Crystal  Symmetry  Case  Method  Remark  Harmonic mean of the directional hole effective masses [m_0]
monoclinic MnPS₃ (manganese phosphorus trisulfide)  C2/m  -1.5% uniaxial strain along [010]  rev-vdW-DF2  doubtful  1.014
rhombohedral CdInAlO₄  R3m  +1% uniaxial strain along [0001]  DFT-PBE  doubtful: the differences between the cells may be largely numerical noise or rounding  2.823